Calculated properties

| Crystal | Space group | Case | Functional | Remark | Result |
|---|---|---|---|---|---|
| (101)-oriented alpha-cristobalite SiO<sub>2</sub> with 4.9 Q3 Si-OH surface sites per nm² | - | gain peak (mostly the antisymmetric C-H stretch of CH3 bonded to C) in the infrared difference spectrum (after less before, reacting groups only, field normal to the surface, 20 cm-1 line width) of the step O-SiMe3* + SiH2(NEt2)2 → O-SiH2(NEt2)* + SiMe3(NEt2) (earlier: SiMe3(NMe2) binds at O-H and loses NMe2 as HNMe2), computational cell 1.6 nm² in area | r2SCAN+rVV10 | such values missed their lab check in r2SCAN+rVV10; the product may have lower forms | harmonic frequency 3107 cm⁻¹ |
| surface-hydroxylated α-Al<sub>2</sub>O<sub>3</sub>(0001) with bridge-bonded OH at an areal density of 15.3 nm⁻² | - | band of the scissor of CH2 bonded to two C (mixed with the antisymmetric deformation of CH3 bonded to C; one mode per cell) at the reacting site after the step O-H* + Si(nPr)Cl3 → O-Si(nPr)Cl2* + HCl, computational cell 1.4 nm² in area | PBEsol | such values missed their lab check in r2SCAN+rVV10; the product may have lower forms | harmonic frequency 1435 cm⁻¹ |
| (0001)-oriented β-Si<sub>3</sub>N<sub>4</sub> with 6.0 NH<sub>2</sub> and 6.0 NH surface species per nm² | - | band of the bend of NH bonded to two Si (the highest in wavenumber of 4 such; one mode per cell) at the reacting site after the step N-H* + SiCl4 → N-SiCl3* + HCl, computational cell 1.5 nm² in area | rev-vdW-DF2 | such values missed their lab check in r2SCAN+rVV10; the product may have lower forms | harmonic frequency 1259 cm⁻¹ |
| Si(100)-(2×1), with one NH2 and one H on each dimer, and every NH2 on the same side of the row | - | band of the Hf-N stretch of N bonded to two C and Hf (mixed with the motion of the slab's own bonds; the lower in wavenumber of 2 such; one mode per cell) at the reacting site after the step N-H* + Hf(NEtMe)4 → N-Hf(NEtMe)3* + HNEtMe, 1.2 nm² cell | PBEsol | the product may have lower forms; less sure, as it couples to atoms that were held | harmonic frequency 300 cm⁻¹ |
| clean Ru(0001) | - | band of the antisymmetric Ru-O stretch of O bonded to three Ru (2 modes per cell) at the reacting site after the step OMe* → O* + CH3* (earlier: OMe is adsorbed alone), computational cell 1.0 nm² in area | rev-vdW-DF2 | such values missed their lab check in r2SCAN+rVV10; the product may have lower forms | intensity-weighted band center in the harmonic approximation 411 cm⁻¹ |
| amorphous InGaZnO4 with 6.9 OH per nm² | - | band of the bend of OH bonded to two Zn (the higher in wavenumber of 2 such; one mode per cell) at the reacting site before the step O-H* + Si(OEt)4 → O-Si(OEt)3* + EtOH, 1.2 nm² cell | r2SCAN+rVV10 | such values missed their lab check in r2SCAN+rVV10; one small patch, and a learned potential made the glass | harmonic frequency 723 cm⁻¹; ω<sub>harm</sub> (D in place of H) 550 cm⁻¹ |
| aminated monoclinic HfO2(001), with 3.8 bridging NH2 and 3.8 bridging OH per nm² | - | band of the scissor of NH2 bonded to two Hf (one mode per cell) at the reacting site after the step N-H* + MoO2Cl2 → N-MoO2Cl* + HCl, 1.1 nm² cell | rev-vdW-DF2 | such values missed their lab check in r2SCAN+rVV10; the product may have lower forms | harmonic frequency 1522 cm⁻¹ |
| wurtzite GaN | - | Li at the Ga position, charge -2, C3v symmetry, local vibrational mode: the highest of 7, mostly of atoms other than the defect's Li, 2-fold degenerate | HSE06 at r2SCAN's lattice | may lie within the host's longitudinal optical band | harmonic vibrational frequency 764 cm⁻¹ |
| clean Mo(110) | - | band of the antisymmetric Mo-N stretch of N bonded to C and three Mo (the lower in wavenumber of 2 such; one mode per cell) at the reacting site after the step NMe2* → NMe* + CH3* (earlier: NMe2 is adsorbed alone), computational cell 1.1 nm² in area | PBEsol | such values missed their lab check in r2SCAN+rVV10; the product may have lower forms | harmonic frequency 366 cm⁻¹ |
| clean Ir(111) | - | band of the C-H stretch of CH3 bonded to C (the higher in wavenumber of 2 such; one mode per cell) at the reacting site after the step Pt(MeCp)Me3 → Pt(MeCp)Me2* + Me*, computational cell 1.0 nm² in area | PBEsol | such values missed their lab check in r2SCAN+rVV10; other bonds also changed, which the equation doesn't show; the product may have lower forms | harmonic frequency 2978 cm⁻¹ |
| clean Ge(001)-(2×1) surface | - | band of the Ge-H stretch of GeH bonded to three Ge (one mode per cell) at the reacting site after the step GeH4(g) → GeH3* + H* (at the two atoms of one dimer (bare Ge and bare Ge)), computational cell 2.6 nm² in area | PBEsol | the product may have lower forms | harmonic frequency 1977 cm⁻¹ |
| beta-Ga<sub>2</sub>O<sub>3</sub> | C2/m, monoclinic | Li–N complex (Li<sub>Ga</sub>–N<sub>O</sub>), charge +2, at a 3-fold site of O and a 4-fold site of Ga, C1 symmetry, local vibrational mode: the 3rd highest of 3 | PBEsol at r2SCAN's lattice | its lab check passed, but had no case like this; may lie within the host's longitudinal optical band | harmonic vibrational frequency (80-site supercell, single k-point) 804 cm⁻¹ |
| ZB GaAs | - | Be–vacancy complex (Be<sub>Ga</sub>–v<sub>Ga</sub>), charge -1, Cs symmetry, local vibrational mode: the highest of 3 | RPBE at r2SCAN's lattice | the ground state's spin is unsure | harmonic vibrational frequency (64-site supercell, single k-point) 475 cm⁻¹ |